formula  space group  case  functional  ionization energy [eV]
ordered Mg0.5Hg0.5I  -  (11-20) film, approximately 8 Å thick, indexed in the ordered unit cell, with Cl on the outermost I sites  HISS  5.43
K2CsAt3  P-3m1, No. 164  (11-20) face, 10.4 Å thick  hybrid DFT (HSE06)  5.68
ordered InP0.75As0.25  -  (11-20) film, ~10 Å thick ({110} of the parent cubic lattice), outermost As replaced by Sb  PBEsol+D3(BJ)  4.96
CsICl6  R-3m, No. 166  (11-20) face, 10.0 Å thick  DFT-LDA  7.38